Relaxed structures from a DFT study of CO adsorbed on Al-terminated RuAl(100) precovered with 11.2 CO per nm²

They can include metastable forms and reference structures, such as a clean host or a free molecule. Learned potentials proposed many of the starting structures, and made any amorphous part.

A slab (Al48C13O13Ru36), relaxed in rev-vdW-DF2 with the first 48 atoms held:
110
Lattice="10.7907 0 0 -4.1503 9.9606 0 0 0 27.5" pbc="T T F"
Al 0 0 6
Al 4.15 0.83 6
Al 8.3 1.66 6
Al 1.66 2.49 6
Al 5.81 3.32 6
Al -0.83 4.15 6
Al 3.32 4.98 6
Al 7.471 5.81 6
Al 0.83 6.64 6
Al 4.98 7.471 6
Al -1.66 8.3 6
Al 2.49 9.131 6
Ru 2.075 0.415 7.496
Ru 6.225 1.245 7.496
Ru -0.415 2.075 7.496
Ru 3.735 2.905 7.496
Ru 7.886 3.735 7.496
Ru 1.245 4.565 7.496
Ru 5.395 5.395 7.496
Ru -1.245 6.225 7.496
Ru 2.905 7.056 7.496
Ru 7.055 7.886 7.496
Ru 0.415 8.716 7.496
Ru 4.565 9.546 7.496
Al 0 0 8.993
Al 4.15 0.83 8.993
Al 8.3 1.66 8.993
Al 1.66 2.49 8.993
Al 5.81 3.32 8.993
Al -0.83 4.15 8.993
Al 3.32 4.98 8.993
Al 7.471 5.81 8.993
Al 0.83 6.64 8.993
Al 4.98 7.471 8.993
Al -1.66 8.3 8.993
Al 2.49 9.131 8.993
Ru 2.075 0.415 10.489
Ru 6.225 1.245 10.489
Ru -0.415 2.075 10.489
Ru 3.735 2.905 10.489
Ru 7.886 3.735 10.489
Ru 1.245 4.565 10.489
Ru 5.395 5.395 10.489
Ru -1.245 6.225 10.489
Ru 2.905 7.056 10.489
Ru 7.055 7.886 10.489
Ru 0.415 8.716 10.489
Ru 4.565 9.546 10.489
Al 3.265 4.994 11.938
Al 4.969 7.489 11.941
Al -4.125 9.955 11.945
Al 4.159 0.816 11.986
Al 8.289 1.656 11.961
Al 1.664 2.491 11.952
Al 5.826 3.29 11.955
Al -0.831 4.167 11.978
Al 7.495 5.815 11.961
Al 0.821 6.652 12.013
Al -1.636 8.294 12.005
Al 2.472 9.127 11.992
Ru -0.399 2.047 13.444
Ru 5.328 5.394 13.366
Ru 4.597 9.541 13.448
Ru 2.102 0.434 13.505
Ru 6.214 1.224 13.528
Ru 3.733 2.944 13.452
Ru 7.902 3.737 13.479
Ru 1.221 4.551 13.506
Ru 2.905 7.064 13.528
Ru 7.059 7.889 13.469
Ru -1.258 6.238 14.008
Ru 0.415 8.701 14.051
Al 7.203 5.753 14.749
Al 10.742 0.037 14.832
Al 8.309 1.658 14.823
Al 1.665 2.491 14.838
Al 5.82 3.347 14.817
Al 3.359 4.95 14.838
Al 5.005 7.457 14.821
Al 4.115 1.062 14.906
Al -0.788 3.926 14.897
Al 2.728 9.171 14.917
Al 1.069 6.425 15.011
Al -1.944 8.509 14.995
C -1.522 6.192 15.835
C 0.431 8.7 15.884
C 6.241 3.975 16.683
C 5.552 7.14 16.732
C 10.366 0.203 16.796
C 7.884 1.631 16.781
C 1.716 2.411 16.845
C 3.573 4.832 16.831
C 4.426 1.43 16.88
C -0.873 3.652 16.902
C 3.083 8.828 16.894
C 1.079 6.097 17.026
O -1.793 6.167 16.998
C -2.154 8.772 17.027
O 0.439 8.685 17.079
O 6.49 4.212 17.79
O 10.208 0.268 17.938
O 7.669 1.631 17.915
O 5.827 7.047 17.851
O 4.594 1.674 17.99
O 1.732 2.363 17.998
O -0.907 3.476 18.037
O 3.67 4.758 17.978
O 3.32 8.693 18.01
O -2.299 8.963 18.144
O 1.102 5.88 18.151

A slab (Al48C13O13Ru36), relaxed in rev-vdW-DF2 with the first 48 atoms held:
110
Lattice="10.7907 0 0 -4.1503 9.9606 0 0 0 27.5" pbc="T T F"
Al 0 0 6
Al 4.15 0.83 6
Al 8.3 1.66 6
Al 1.66 2.49 6
Al 5.81 3.32 6
Al -0.83 4.15 6
Al 3.32 4.98 6
Al 7.471 5.81 6
Al 0.83 6.64 6
Al 4.98 7.471 6
Al -1.66 8.3 6
Al 2.49 9.131 6
Ru 2.075 0.415 7.496
Ru 6.225 1.245 7.496
Ru -0.415 2.075 7.496
Ru 3.735 2.905 7.496
Ru 7.886 3.735 7.496
Ru 1.245 4.565 7.496
Ru 5.395 5.395 7.496
Ru -1.245 6.225 7.496
Ru 2.905 7.056 7.496
Ru 7.055 7.886 7.496
Ru 0.415 8.716 7.496
Ru 4.565 9.546 7.496
Al 0 0 8.993
Al 4.15 0.83 8.993
Al 8.3 1.66 8.993
Al 1.66 2.49 8.993
Al 5.81 3.32 8.993
Al -0.83 4.15 8.993
Al 3.32 4.98 8.993
Al 7.471 5.81 8.993
Al 0.83 6.64 8.993
Al 4.98 7.471 8.993
Al -1.66 8.3 8.993
Al 2.49 9.131 8.993
Ru 2.075 0.415 10.489
Ru 6.225 1.245 10.489
Ru -0.415 2.075 10.489
Ru 3.735 2.905 10.489
Ru 7.886 3.735 10.489
Ru 1.245 4.565 10.489
Ru 5.395 5.395 10.489
Ru -1.245 6.225 10.489
Ru 2.905 7.056 10.489
Ru 7.055 7.886 10.489
Ru 0.415 8.716 10.489
Ru 4.565 9.546 10.489
Al 0 0 11.981
Al 4.15 0.83 11.981
Al 8.3 1.66 11.981
Al 1.66 2.49 11.981
Al 5.81 3.32 11.981
Al -0.83 4.15 11.981
Al 3.32 4.98 11.981
Al 7.47 5.811 11.981
Al 0.83 6.64 11.981
Al 4.98 7.47 11.981
Al -1.66 8.3 11.981
Al 2.49 9.13 11.981
Ru 2.075 0.415 13.506
Ru 6.225 1.245 13.506
Ru -0.415 2.075 13.505
Ru 3.735 2.905 13.507
Ru 7.885 3.735 13.505
Ru 1.245 4.565 13.506
Ru 5.395 5.395 13.507
Ru -1.245 6.225 13.506
Ru 2.905 7.055 13.506
Ru 7.055 7.885 13.507
Ru 0.415 8.715 13.507
Ru 4.565 9.545 13.506
Al 0 0 14.856
Al 4.15 0.83 14.857
Al 8.3 1.66 14.854
Al 1.659 2.49 14.857
Al 5.81 3.32 14.857
Al -0.831 4.15 14.856
Al 3.32 4.98 14.857
Al 7.47 5.81 14.857
Al 0.83 6.64 14.857
Al 4.98 7.47 14.857
Al -1.66 8.3 14.857
Al 2.49 9.13 14.857
C 4.154 0.835 16.872
C 8.291 1.654 16.866
C 1.658 2.487 16.872
C 5.812 3.326 16.872
C -0.833 4.143 16.87
C 3.316 4.978 16.872
C 7.476 5.813 16.872
C 0.823 6.635 16.872
C 4.979 7.466 16.872
C -1.66 8.307 16.872
C 2.488 9.124 16.871
C 6.634 9.958 16.871
O 4.156 0.837 18.023
O 8.286 1.648 18.018
O 1.658 2.487 18.023
O 5.814 3.328 18.023
O -0.835 4.14 18.021
O 3.314 4.978 18.023
O 7.479 5.816 18.023
O 0.82 6.632 18.023
O 4.979 7.464 18.023
O -1.659 8.311 18.023
O 2.486 9.121 18.023
O 6.63 9.955 18.022
O -0.353 1.937 20.685
C 9.492 2.464 21.023

A slab (Al48C13O13Ru36), relaxed in rev-vdW-DF2 with the first 48 atoms held:
110
Lattice="10.7907 0 0 -4.1503 9.9606 0 0 0 27.5" pbc="T T F"
Al 0 0 6
Al 4.15 0.83 6
Al 8.3 1.66 6
Al 1.66 2.49 6
Al 5.81 3.32 6
Al -0.83 4.15 6
Al 3.32 4.98 6
Al 7.471 5.81 6
Al 0.83 6.64 6
Al 4.98 7.471 6
Al -1.66 8.3 6
Al 2.49 9.131 6
Ru 2.075 0.415 7.496
Ru 6.225 1.245 7.496
Ru -0.415 2.075 7.496
Ru 3.735 2.905 7.496
Ru 7.886 3.735 7.496
Ru 1.245 4.565 7.496
Ru 5.395 5.395 7.496
Ru -1.245 6.225 7.496
Ru 2.905 7.056 7.496
Ru 7.055 7.886 7.496
Ru 0.415 8.716 7.496
Ru 4.565 9.546 7.496
Al 0 0 8.993
Al 4.15 0.83 8.993
Al 8.3 1.66 8.993
Al 1.66 2.49 8.993
Al 5.81 3.32 8.993
Al -0.83 4.15 8.993
Al 3.32 4.98 8.993
Al 7.471 5.81 8.993
Al 0.83 6.64 8.993
Al 4.98 7.471 8.993
Al -1.66 8.3 8.993
Al 2.49 9.131 8.993
Ru 2.075 0.415 10.489
Ru 6.225 1.245 10.489
Ru -0.415 2.075 10.489
Ru 3.735 2.905 10.489
Ru 7.886 3.735 10.489
Ru 1.245 4.565 10.489
Ru 5.395 5.395 10.489
Ru -1.245 6.225 10.489
Ru 2.905 7.056 10.489
Ru 7.055 7.886 10.489
Ru 0.415 8.716 10.489
Ru 4.565 9.546 10.489
Al 0.021 0.005 12
Al 4.13 0.826 12
Al 8.327 1.667 11.964
Al 1.665 2.469 12
Al 5.798 3.32 11.971
Al -0.825 4.124 11.964
Al 3.325 4.969 11.971
Al 7.467 5.822 11.971
Al 0.825 6.667 11.964
Al 4.993 7.471 11.971
Al -1.664 8.322 12
Al 2.464 9.125 11.964
Ru 6.257 1.251 13.455
Ru -0.394 2.061 13.545
Ru 3.724 2.888 13.538
Ru 7.894 3.732 13.474
Ru 1.238 4.594 13.454
Ru 5.396 5.396 13.473
Ru -1.237 6.198 13.456
Ru 2.897 7.06 13.474
Ru 7.068 7.905 13.537
Ru 0.395 8.731 13.545
Ru 4.535 9.541 13.456
Ru 2.076 0.416 13.999
Al 8.284 1.671 14.84
Al 5.831 3.338 14.828
Al -0.847 4.164 14.84
Al 3.329 5.002 14.829
Al 7.463 5.791 14.829
Al 0.848 6.628 14.84
Al 4.962 7.455 14.828
Al 2.507 9.12 14.84
Al 4.384 0.881 14.925
Al 1.615 2.724 14.925
Al -1.614 8.07 14.925
Al 6.41 9.911 14.925
C 2.079 0.419 15.821
C 8.156 1.722 16.844
C 5.897 3.461 16.828
C -1.046 4.284 16.837
C 3.446 4.934 16.83
C 7.364 5.882 16.829
C 1.028 6.466 16.835
C 4.913 7.356 16.83
C 2.603 9.037 16.845
C 1.461 2.914 16.948
C -1.443 7.894 16.948
O 2.082 0.423 17.018
C 4.593 0.936 16.952
C 6.21 9.879 16.953
O 8.106 1.75 17.995
O 5.922 3.515 17.979
O -1.131 4.322 17.985
O 3.499 4.904 17.98
O 7.316 5.925 17.98
O 1.104 6.405 17.983
O 4.901 7.311 17.981
O 2.634 8.992 17.996
O 4.746 0.971 18.088
O 1.375 3.06 18.083
O -1.349 7.758 18.083
O 6.063 9.854 18.09

A slab (Al48C13O13Ru36), relaxed in rev-vdW-DF2 with the first 48 atoms held:
110
Lattice="10.7907 0 0 -4.1503 9.9606 0 0 0 27.5" pbc="T T F"
Al 0 0 6
Al 4.15 0.83 6
Al 8.3 1.66 6
Al 1.66 2.49 6
Al 5.81 3.32 6
Al -0.83 4.15 6
Al 3.32 4.98 6
Al 7.471 5.81 6
Al 0.83 6.64 6
Al 4.98 7.471 6
Al -1.66 8.3 6
Al 2.49 9.131 6
Ru 2.075 0.415 7.496
Ru 6.225 1.245 7.496
Ru -0.415 2.075 7.496
Ru 3.735 2.905 7.496
Ru 7.886 3.735 7.496
Ru 1.245 4.565 7.496
Ru 5.395 5.395 7.496
Ru -1.245 6.225 7.496
Ru 2.905 7.056 7.496
Ru 7.055 7.886 7.496
Ru 0.415 8.716 7.496
Ru 4.565 9.546 7.496
Al 0 0 8.993
Al 4.15 0.83 8.993
Al 8.3 1.66 8.993
Al 1.66 2.49 8.993
Al 5.81 3.32 8.993
Al -0.83 4.15 8.993
Al 3.32 4.98 8.993
Al 7.471 5.81 8.993
Al 0.83 6.64 8.993
Al 4.98 7.471 8.993
Al -1.66 8.3 8.993
Al 2.49 9.131 8.993
Ru 2.075 0.415 10.489
Ru 6.225 1.245 10.489
Ru -0.415 2.075 10.489
Ru 3.735 2.905 10.489
Ru 7.886 3.735 10.489
Ru 1.245 4.565 10.489
Ru 5.395 5.395 10.489
Ru -1.245 6.225 10.489
Ru 2.905 7.056 10.489
Ru 7.055 7.886 10.489
Ru 0.415 8.716 10.489
Ru 4.565 9.546 10.489
Al 0 0 11.981
Al 4.15 0.83 11.981
Al 8.3 1.66 11.981
Al 1.66 2.49 11.981
Al 5.811 3.32 11.981
Al -0.83 4.15 11.981
Al 3.32 4.98 11.981
Al 7.47 5.81 11.981
Al 0.83 6.64 11.981
Al 4.98 7.47 11.981
Al -1.66 8.3 11.981
Al 2.49 9.131 11.981
Ru 2.075 0.415 13.505
Ru 6.226 1.245 13.506
Ru -0.415 2.075 13.506
Ru 3.735 2.905 13.506
Ru 7.886 3.735 13.507
Ru 1.245 4.565 13.506
Ru 5.395 5.395 13.506
Ru -1.245 6.225 13.506
Ru 2.905 7.055 13.507
Ru 7.055 7.885 13.505
Ru 0.415 8.716 13.506
Ru 4.565 9.546 13.506
Al 0 -0.001 14.855
Al 4.15 0.83 14.857
Al 8.301 1.66 14.857
Al 1.66 2.49 14.857
Al 5.81 3.32 14.857
Al -0.83 4.15 14.857
Al 3.32 4.98 14.857
Al 7.47 5.811 14.856
Al 0.83 6.641 14.857
Al 4.981 7.47 14.856
Al -1.661 8.3 14.855
Al 2.49 9.131 14.857
C 10.773 -0.001 16.868
C 4.16 0.82 16.871
C 8.296 1.675 16.871
C 1.666 2.47 16.871
C 5.798 3.327 16.872
C -0.81 4.149 16.871
C 3.301 4.979 16.872
C 7.485 5.8 16.871
C 0.821 6.658 16.871
C 4.985 7.455 16.871
C -1.672 8.309 16.868
C 2.506 9.132 16.871
O 10.764 0.001 18.02
O 4.165 0.815 18.023
O 8.293 1.682 18.023
O 1.669 2.461 18.023
O 5.792 3.33 18.023
O -0.801 4.149 18.022
O 3.292 4.979 18.023
O 7.494 5.792 18.022
O 0.817 6.666 18.023
O 4.983 7.448 18.022
O -1.675 8.312 18.02
O 2.515 9.132 18.022
C 7.189 8.068 20.785
O -3.011 8.961 21.159

A slab (Al48C13O13Ru36), relaxed in rev-vdW-DF2 with the first 48 atoms held:
110
Lattice="10.7907 0 0 -4.1503 9.9606 0 0 0 27.5" pbc="T T F"
Al 0 0 6
Al 4.15 0.83 6
Al 8.3 1.66 6
Al 1.66 2.49 6
Al 5.81 3.32 6
Al -0.83 4.15 6
Al 3.32 4.98 6
Al 7.471 5.81 6
Al 0.83 6.64 6
Al 4.98 7.471 6
Al -1.66 8.3 6
Al 2.49 9.131 6
Ru 2.075 0.415 7.496
Ru 6.225 1.245 7.496
Ru -0.415 2.075 7.496
Ru 3.735 2.905 7.496
Ru 7.886 3.735 7.496
Ru 1.245 4.565 7.496
Ru 5.395 5.395 7.496
Ru -1.245 6.225 7.496
Ru 2.905 7.056 7.496
Ru 7.055 7.886 7.496
Ru 0.415 8.716 7.496
Ru 4.565 9.546 7.496
Al 0 0 8.993
Al 4.15 0.83 8.993
Al 8.3 1.66 8.993
Al 1.66 2.49 8.993
Al 5.81 3.32 8.993
Al -0.83 4.15 8.993
Al 3.32 4.98 8.993
Al 7.471 5.81 8.993
Al 0.83 6.64 8.993
Al 4.98 7.471 8.993
Al -1.66 8.3 8.993
Al 2.49 9.131 8.993
Ru 2.075 0.415 10.489
Ru 6.225 1.245 10.489
Ru -0.415 2.075 10.489
Ru 3.735 2.905 10.489
Ru 7.886 3.735 10.489
Ru 1.245 4.565 10.489
Ru 5.395 5.395 10.489
Ru -1.245 6.225 10.489
Ru 2.905 7.056 10.489
Ru 7.055 7.886 10.489
Ru 0.415 8.716 10.489
Ru 4.565 9.546 10.489
Al 4.145 0.842 11.971
Al 8.297 1.686 11.964
Al 1.673 2.49 11.971
Al 5.806 3.342 12
Al -0.857 4.145 11.963
Al 3.343 4.985 12
Al 7.451 5.807 11.999
Al 0.855 6.647 11.963
Al 4.984 7.451 12
Al -1.672 8.3 11.972
Al 2.496 9.103 11.963
Al -4.147 9.95 11.972
Ru 1.216 4.562 13.45
Ru 2.074 0.413 13.474
Ru 6.233 1.216 13.45
Ru -0.421 2.083 13.474
Ru 3.746 2.921 13.539
Ru 7.865 3.75 13.544
Ru -1.215 6.231 13.459
Ru 2.927 7.043 13.544
Ru 7.042 7.865 13.537
Ru 0.424 8.713 13.473
Ru 4.559 9.576 13.459
Ru 5.392 5.39 13.995
Al 0.007 0.022 14.829
Al 4.142 0.806 14.828
Al 8.319 1.651 14.839
Al 1.642 2.474 14.828
Al -0.81 4.142 14.84
Al 0.814 6.654 14.839
Al -1.644 8.315 14.829
Al 2.475 9.145 14.84
Al 5.856 3.083 14.922
Al 3.083 4.933 14.922
Al 7.697 5.857 14.924
Al 4.938 7.698 14.924
C 5.38 5.373 15.818
C 0.053 0.026 16.833
C 4.029 0.71 16.827
C 8.536 1.724 16.836
C 1.679 2.35 16.828
C -0.52 4.183 16.827
C 0.748 6.908 16.832
C -1.741 8.343 16.831
C 2.436 9.404 16.831
C 5.908 2.846 16.945
C 2.833 4.946 16.943
C 7.896 5.758 16.95
O 5.365 5.351 17.014
C 4.824 7.854 16.953
O 0.083 0.025 17.985
O 3.982 0.671 17.977
O 8.632 1.781 17.982
O 1.699 2.3 17.979
O -0.395 4.202 17.973
O 0.742 7.028 17.978
O -1.788 8.363 17.982
O 2.418 9.518 17.978
O 5.952 2.676 18.078
O 2.655 4.945 18.076
O 8.04 5.716 18.087
O 4.756 7.977 18.092

A slab (Al48C13O13Ru36), relaxed in rev-vdW-DF2 with the first 48 atoms held:
110
Lattice="10.7907 0 0 -4.1503 9.9606 0 0 0 27.5" pbc="T T F"
Al 0 0 6
Al 4.15 0.83 6
Al 8.3 1.66 6
Al 1.66 2.49 6
Al 5.81 3.32 6
Al -0.83 4.15 6
Al 3.32 4.98 6
Al 7.471 5.81 6
Al 0.83 6.64 6
Al 4.98 7.471 6
Al -1.66 8.3 6
Al 2.49 9.131 6
Ru 2.075 0.415 7.496
Ru 6.225 1.245 7.496
Ru -0.415 2.075 7.496
Ru 3.735 2.905 7.496
Ru 7.886 3.735 7.496
Ru 1.245 4.565 7.496
Ru 5.395 5.395 7.496
Ru -1.245 6.225 7.496
Ru 2.905 7.056 7.496
Ru 7.055 7.886 7.496
Ru 0.415 8.716 7.496
Ru 4.565 9.546 7.496
Al 0 0 8.993
Al 4.15 0.83 8.993
Al 8.3 1.66 8.993
Al 1.66 2.49 8.993
Al 5.81 3.32 8.993
Al -0.83 4.15 8.993
Al 3.32 4.98 8.993
Al 7.471 5.81 8.993
Al 0.83 6.64 8.993
Al 4.98 7.471 8.993
Al -1.66 8.3 8.993
Al 2.49 9.131 8.993
Ru 2.075 0.415 10.489
Ru 6.225 1.245 10.489
Ru -0.415 2.075 10.489
Ru 3.735 2.905 10.489
Ru 7.886 3.735 10.489
Ru 1.245 4.565 10.489
Ru 5.395 5.395 10.489
Ru -1.245 6.225 10.489
Ru 2.905 7.056 10.489
Ru 7.055 7.886 10.489
Ru 0.415 8.716 10.489
Ru 4.565 9.546 10.489
Al 4.155 0.819 11.971
Al 8.296 1.671 11.971
Al 1.655 2.518 11.964
Al 5.822 3.321 11.971
Al -0.833 4.17 12
Al 3.294 4.975 11.963
Al 7.492 5.814 11.999
Al 0.807 6.636 12
Al 5.008 7.475 11.963
Al -1.656 8.28 12
Al 2.478 9.131 11.971
Al 6.644 9.934 11.964
Ru 2.069 0.447 13.454
Ru 6.226 1.247 13.474
Ru -0.41 2.043 13.458
Ru 3.728 2.913 13.471
Ru 7.9 3.754 13.535
Ru 1.222 4.578 13.545
Ru 5.368 5.391 13.457
Ru 2.933 7.059 13.451
Ru 7.078 7.872 13.543
Ru 0.403 8.7 13.536
Ru 4.571 9.536 13.473
Ru -1.243 6.229 14.001
Al 10.775 0.008 14.839
Al 4.159 0.859 14.828
Al 8.293 1.634 14.828
Al 1.674 2.479 14.84
Al 5.797 3.307 14.83
Al 3.339 4.968 14.839
Al 4.96 7.48 14.84
Al 2.505 9.146 14.83
Al -0.791 3.919 14.925
Al 7.242 5.767 14.924
Al 1.065 6.686 14.924
Al -1.701 8.539 14.924
C -1.236 6.24 15.824
C 4.238 1.115 16.814
C 8.254 1.435 16.823
C 1.673 2.354 16.845
C 6.057 3.295 16.82
C 3.546 4.735 16.826
C 4.638 7.556 16.821
C 2.279 9.222 16.822
C 6.537 9.898 16.845
C 7.007 5.953 16.939
C 1.329 6.56 16.939
C -1.63 8.789 16.945
C -0.828 3.72 16.954
O -1.226 6.254 17.02
O 4.275 1.226 17.961
O 8.227 1.353 17.972
O 1.684 2.304 17.996
O 6.179 3.282 17.966
O 3.624 4.627 17.971
O 4.504 7.588 17.966
O 2.171 9.254 17.969
O 6.49 9.842 17.994
O -0.842 3.573 18.091
O 6.844 6.032 18.072
O 1.513 6.512 18.071
O -1.607 8.964 18.079
